Calculated properties

HSE06 with spin-orbit coupling where it matters, averaged at 300 K, over all directions predicts that ZnBeTe2 (space group P-4m2) has a mean hole mass in HSE06 of 0.43 mₑ.
HSE06 with spin-orbit coupling where it matters, averaged at 300 K, over all directions gives In₂AlP₃ (space group #9) (carriers: holes) a mean hole mass in HSE06 of 0.61 mₑ.
HSE06 with spin-orbit coupling where it matters, averaged at 300 K, over all directions gives chalcopyrite CuAlS₂ a mean hole mass in HSE06 of 1.27 mₑ. When it is measured, the hole mass is 1.1 m_e (single crystal, heavy holes, topmost valence band V1, from exciton translation mass 1.0-1.3, exciton reflectivity analysis).
HSE06 with spin-orbit coupling where it matters, averaged at 300 K, over all directions predicts that BaAgTeF (space group P4/nmm) has a mean hole mass in HSE06 of 0.58 mₑ.
HSE06 with spin-orbit coupling where it matters, averaged at 300 K, over all directions gives CuGeAsS (space group #160) a mean hole mass in HSE06 of 0.46 mₑ.
HSE06 with spin-orbit coupling where it matters, averaged at 300 K, over all directions gives YCuTe₂ (space group #10) a mean hole mass in HSE06 of 0.30 mₑ.
HSE06 with spin-orbit coupling where it matters, averaged at 300 K, over all directions gives TlTaS3 (space group Pnma) a mean hole mass in HSE06 of 1.02 mₑ.
HSE06 with spin-orbit coupling where it matters, averaged at 300 K, over all directions gives Zn₃BeSe₄ (space group #121) a mean hole mass in HSE06 of 0.67 mₑ.
HSE06 with spin-orbit coupling where it matters, averaged at 300 K, over all directions gives sulvanite-type Cu₃VSe₄ a mean hole mass in HSE06 of 0.70 mₑ.
HSE06 with spin-orbit coupling where it matters, averaged at 300 K, over all directions gives MgGa₂SnN₄ (space group #121) a mean hole mass in HSE06 of 1.11 mₑ.
HSE06 with spin-orbit coupling where it matters, averaged at 300 K, over all directions predicts that HgZn2Te2S (space group Cmc21) has a mean hole mass in HSE06 of 0.40 mₑ.
HSE06 with spin-orbit coupling where it matters, averaged at 300 K, over all directions gives PrLuSe₃ (space group #63) (remark: without spin-orbit coupling) a mean hole mass in HSE06 of 0.56 mₑ.
HSE06 with spin-orbit coupling where it matters, averaged at 300 K, over all directions predicts that Tl2ZnGeTe4 (space group I-42m) has a mean hole mass in HSE06 of 0.57 mₑ.
HSE06 with spin-orbit coupling where it matters, averaged at 300 K, over all directions gives BaMg2Bi2 (space group P-3m1) (carriers: holes) a mean hole mass in HSE06 of 0.23 mₑ.
HSE06 with spin-orbit coupling where it matters, averaged at 300 K, over all directions predicts that Cu₂Ga₂Te₃S (space group #5) has a mean hole mass in HSE06 of 0.53 mₑ.
HSE06 with spin-orbit coupling where it matters, averaged at 300 K, over all directions predicts that AgCd₂InSe₄ (space group #121) has a mean hole mass in HSE06 of 0.71 mₑ.
HSE06 with spin-orbit coupling where it matters, averaged at 300 K, over all directions predicts that CuGe₁₂Si₁₆P₃ (space group #1) has a mean hole mass in HSE06 of 0.37 mₑ.
HSE06 with spin-orbit coupling where it matters, averaged at 300 K, over all directions predicts that Ag₂GeS₃ (space group #36) has a mean hole mass in HSE06 of 1.18 mₑ.
HSE06 with spin-orbit coupling where it matters, averaged at 300 K, over all directions gives MgCd2ZnTe4 (space group I-4) a mean hole mass in HSE06 of 0.61 mₑ.
HSE06 with spin-orbit coupling where it matters, averaged at 300 K, over all directions gives Ba₂YGaTe₅ (space group #36) a mean hole mass in HSE06 of 0.54 mₑ.